Calculated properties

cubic bismuth fluoride | LDA (remark: doubtful: it includes the strain energy of another functional's geometry) | energy per atom referenced to the Pnma structure: 184.9 meV per atom